Calculations on Si-I with PBE yield a ν_H of 0.213, an empirically estimated Vickers hardness of 9.446 GPa, an aggregate compressional wave velocity V_P of 8.677 km s⁻¹, an aggregate shear-wave velocity V_S of 5.237 km s⁻¹ and a Debye temperature Θ_D from the average sound velocity of 630.4 K. Experiment gives it a Poisson's ratio of 0.28 (cubic), a microindentation hardness of 11.28 GPa, a longitudinal speed of sound of 9.04 km/s, a transverse speed of sound of 5.34 km/s and a Debye temperature of 645 K (single crystal, 280 K).
With PBE, we obtain for Ta2Cr3CN4 (Amm2) a magnetic moment per atom of 0.09 μB/atom.
With PBE+D3(BJ), we obtain for HfNbSn2Se8 (Cm) a Se-site bond length averaged over the 3 nearest neighbours of 2.696 angstrom.
Calculations on AuInSSe (R3m) with r²SCAN+D4 yield a N(E) within ~0.2 eV of E_F of 0.436 states/eV per atom and an average band velocity magnitude at E_F of 5.071 10⁵ m/s.
Calculations on W6GaAl (Pm-3) (-2.4% uniaxial strain along [110]) with PET-MAD-S 1.6 (machine-learned potential) yield a V/N of 15.2 A^3/atom.
Calculations on MoSeO4 (Cmmm) with PBEsol (remark: not the ground state) yield a theoretical density of 5.769 g/cc, a mean distance to the closest neighbouring atom of 1.983 angstrom, an a-axis length of 6.507 angstrom, a b of 6.548 angstrom, a lattice constant c of 3.228 angstrom and a Se-site bond length averaged over the 6 nearest neighbours of 2.069 angstrom.
Calculations on an ultrathin sheet of Ga2Se2Te with PBE yield a N(E) within ~0.2 eV of E_F of 0.285 states/eV per atom.
Calculations on Pt2GeSi (Cm) with rev-vdW-DF2 (remark: doubtful: it includes the strain energy of another functional's geometry) yield a formation enthalpy of -0.53 eV per atom.
Calculations on cotunnite-type BaH2 with PBEsol yield a m_e* of 0.58 mₑ.
Calculations on Cd2SeTe (P-4m2) with PBEsol yield a formation enthalpy of -0.46 eV per atom.
With HSE06@PBE, we obtain for HfSnO4 (Cmmm) (-1.5% strain along the [010] axis, no transverse cell relaxation) a calculated energy band gap of 3.99 eV.
Calculations on Cu (Fm-3m) with PBE yield a bulk elastic modulus of 138 GPa. Experimentally, it has a bulk modulus of 140 GPa (293 K, soft).
Calculations on Ba3Y2O5F2 (I4/mmm) (with the lattice vectors of Ba3In2O5F2) with PBE0 yield a calculated direct band gap of 5.465 eV.
With PBE, we obtain for CdCl2 (Fm-3m) (remark: doubtful: it includes the strain energy of another functional's geometry) a ΔE relative to R-3m of 221.1 meV atom⁻¹.
With PET-MAD-S 1.6 (machine-learned potential), we obtain for Sr2ZnN2 (I4/mmm) ((001) biaxial strain, ε = +1%) a frequency of the lowest Γ-point optical mode (negative values denote imaginary frequencies) of 120.6 cm-1.
With SevenNet-l3i5 (machine-learned potential), we obtain for HfZrTiN3 (P3m1) a bulk elastic modulus of 255 GPa.